| Compound | System | Functional | Remark | Result |
|---|---|---|---|---|
| wurtzite ZnO with Na on 25% of the cation sites and In on 25% of the cation sites | stress-free, one quasi-random Zn24Na12In12O48 cell, single domain | r²SCAN+rVV10 | not checked against measurements; functionals disagree widely | e33 2.47 C/m² |
| Ti-substituted Pca2₁ Hf0.5Zr0.5O2, 12.5% of cation sites | (111) layer strained biaxially by +2%, random alloy modelled by a single Hf14Zr14Ti4O64 SQS, no domain walls, long axis as 1 and polarization direction as 3, fluorite taken as the nonpolar reference | DFT-r2SCAN | not checked against measurements | e33 -3.56 C/m²; e31 -5.46 C/m²; e32 -3.48 C/m²; e15 -0.64 C/m²; e24 0.57 C/m² |
| wurtzite ZnO with Na on 8.33% of the cation sites and compensating vacancies on 4.17% of the O sites | stress-free, one quasi-random Zn44Na4O46 cell, single domain | DFT (LDA) | not checked against measurements | e33 1.20 C/m²; e31 -0.58 C/m²; e15 -0.48 C/m²; piezoelectric stress constant e31,f of a clamped thin film -1.19 C/m² |
| Pca2₁ Hf0.5Zr0.5O2 with Sr on 6.25% and Ta on 12.5% of the cation sites | mechanically free, single Hf13Zr13Ta4Sr2O64 SQS, monodomain, long axis as 1, polarization as 3, sign of P taken from the fluorite reference | r²SCAN+rVV10 | not checked against measurements | e33 -1.23 C/m²; e31 -1.98 C/m²; e32 -1.92 C/m²; e15 -0.16 C/m²; e24 0.91 C/m² |
| polar orthorhombic (Pca21) ZrO2 with Mg on 3.12% of the cation sites, compensating vacancies on 1.56% of the O sites and uncompensated vacancies on 1.56% of the O sites | stress-free, one quasi-random Zr31MgO62 cell, single domain, axis 1 the long one and 3 along the polarization as counted from fluorite | DFT-HSE06 | not checked against measurements | e33 -1.36 C/m²; e31 -1.67 C/m²; e32 -1.59 C/m²; e15 -0.26 C/m²; e24 0.66 C/m² |
| Pca2₁ Hf0.5Zr0.5O2 with Ba on 6.25% and Nb on 12.5% of the cation sites | mechanically free, single Hf13Zr13Nb4Ba2O64 SQS, monodomain, long axis as 1, polarization as 3, sign of P taken from the fluorite reference | r²SCAN+rVV10 | not checked against measurements | e33 -1.48 C/m²; e31 -2.33 C/m²; e32 -2.28 C/m²; e15 -0.34 C/m²; e24 0.64 C/m² |